[r2SCAN meta-GGA] Ca₃B₂N₄ [R3̄m, No. 166], neutral nitrogen vacancy: vacancy-induced Δμ_tot = 1 Bohr magnetons